Simulation summary

| Crystal | Space group | System | Method | Remark | Result |
|---|---|---|---|---|---|
| AlAs3Ga5P3 | No. 156 | neutral arsenic vacancy defect (VAs) (site 2 of 3), cell size N_atoms = 36 | GGA-PBEsol | - | calculated gap between filled and empty levels 0.000 eV |
| actinium cobalt tin oxide Ac2CoSnO6 | No. 12 | neutral antisite cobalt on the actinium sublattice (CoAc), cell size N_atoms = 30 | SOGGA | not the ground state | calculated gap between filled and empty levels 0.000 eV |
| Bi12GeO6S11 | No. 35 | - | HSE | doubtful: the moment doesn't fit the electron count, so bands are partly filled on this k-mesh | calculated gap between filled and empty levels 0.000 eV; largest spin moment on one atom 0.333 μB |
| MgBi2O6 | P42/mnm | Li substituting for Bi, 1 in 8 | vdW-DF | - | calculated gap between filled and empty levels 0.000 eV |
| CdHg2S2Se | Cmc21 | - | SCAN+rVV10 | - | calculated gap between filled and empty levels 0.082 eV |
| SnPtS2Te2 | Pm | - | HSE06+D3(BJ) | - | calculated gap between filled and empty levels 0.148 eV; calculated widest gap near the Fermi level 0.502 eV |
| FSeTe | No. 2 | - | rVV10 | - | calculated gap between filled and empty levels 0.000 eV |
| CdHg3S2Te2 | No. 160 | neutral antisite mercury on the cadmium sublattice (HgCd), cell size N_atoms = 32 | SG4 | - | calculated gap between filled and empty levels 0.000 eV |
| potassium beryllium arsenide KBe4As3 | No. 123 | neutral beryllium vacancy defect (VBe), cell size N_atoms = 32 | WC | - | calculated gap between filled and empty levels 0.000 eV |
| Hg8STe7 | Fmm2 | neutral O interstitial, 32-atom cell | r2SCAN+D4 | - | calculated gap between filled and empty levels 0.000 eV |
| ordered InP0.625Sb0.375 | No. 6 | neutral interstitial oxygen atom (O_i), cell size N_atoms = 32 | r²SCAN | - | calculated gap between filled and empty levels 0.000 eV |
| As7Ga8N | No. 146 | - | MS-B86bl | - | calculated gap between filled and empty levels 0.000 eV |
| Ga3In12N14Si | No. 82 | - | TASK | - | calculated gap between filled and empty levels 0.000 eV |
| potassium strontium thorium selenide K2SrThSe4 | No. 10 | arsenic-for-selenium substitution (AsSe) (next to 3 K, 2 Sr and 1 Th), substitution level 1/16 | RS-DDH | - | calculated gap between filled and empty levels 1.621 eV; net spin moment of the cell 1 μB; largest spin moment on one atom 0.571 μB |
| anticotunnite lithium oxide | - | phosphorus-for-oxygen substitution (PO), 25% P-doped | r2SCAN+D3(BJ) | - | calculated gap between filled and empty levels 0.000 eV |
| 2H β-gallium selenide | - | bismuth-for-selenium substitution (BiSe), substitution level 1/16 | PBEsol+D3(BJ) | - | calculated gap between filled and empty levels 0.000 eV |
| monoclinic strontium orthosilicate | - | iridium-for-silicon substitution (IrSi), substitution level 1/4 | GGA-PBEsol | - | calculated gap between filled and empty levels 0.475 eV |
| molybdenum tin sulfide Mo2SnS6 | No. 156 | chlorine-for-sulfur substitution (ClS) (site 5 of 6), substitution level 1/24 | r2SCAN+D3(BJ)+SOC | - | calculated gap between filled and empty levels 0.000 eV |
| ordered Ge0.125Si0.875 | No. 115 | phosphorus-for-silicon substitution (PSi) (site 3 of 8), 7.14% P-doped | GGA-PBEsol | - | calculated gap between filled and empty levels 0.000 eV |
| indium gallium aluminum phosphide InGa4Al2P7 | No. 160 | neutral phosphorus vacancy defect (VP) (site 1 of 7), cell size N_atoms = 42 | r²SCAN | - | calculated gap between filled and empty levels 0.000 eV |
| intermetallic Sc4RuZn | No. 123 | - | AM05 | - | calculated gap between filled and empty levels 0.000 eV |
| ordered InP0.6Sb0.4 | No. 5 | neutral phosphorus vacancy defect (VP) (site 2 of 2), cell size N_atoms = 40 | rev-vdW-DF2 | - | calculated gap between filled and empty levels 0.000 eV |
| potassium lithium thorium sulfide K2Li2ThS4 | No. 12 | phosphorus-for-sulfur substitution (PS) (next to 1 Li), substitution level 1/16 | DD-r2SCANH | - | calculated gap between filled and empty levels 2.172 eV; net spin moment of the cell 1 μB; largest spin moment on one atom 0.535 μB |
| Pb2SeSnTe2 | No. 1 | neutral tellurium vacancy defect (VTe) (site 2 of 4), cell size N_atoms = 24 | SCAN+rVV10 | - | calculated gap between filled and empty levels 0.018 eV |
| chalcopyrite CdSiAs2 | I-42d | Mo substituting for Cd, 25% Mo | DD-PBE0 | - | calculated gap between filled and empty levels 0.000 eV |
| Mo4SSe2Te5 | P3m1 | neutral F interstitial, 36-atom cell | rVV10 | - | calculated gap between filled and empty levels 0.000 eV |
| Br5Fr2NbSe | No. 107 | neutral antisite bromine on the niobium sublattice (BrNb), cell size N_atoms = 36 | HSE | - | calculated gap between filled and empty levels 1.172 eV |
| FePSe | P21/c | neutral Fe vacancy, 48-atom cell | r2SCAN+rVV10 | doubtful: the cells may differ in a second way, such as a distortion that only some of them made, so their differences needn't come from the stated change | calculated gap between filled and empty levels 0.103 eV |
| Al3Ga4P3Sb4 | No. 8 | - | r2SCAN+rVV10 | - | calculated gap between filled and empty levels 0.000 eV |
| Br2Cl4Cs2Sn | No. 139 | - | HSE | - | calculated gap between filled and empty levels 3.282 eV |
| Pb2Sn4S3Se3 | P-3m1 | Te substituting for Se (next to 6 Sn), 1 in 9 | HISS+SOC | - | calculated gap between filled and empty levels 0.150 eV |
| reidite (zirconium silicate) | - | chromium-for-zirconium substitution (CrZr), substitution level 1/8 | HSE | - | calculated gap between filled and empty levels 1.435 eV; net spin moment of the cell 2 μB; largest spin moment on one atom 2.060 μB |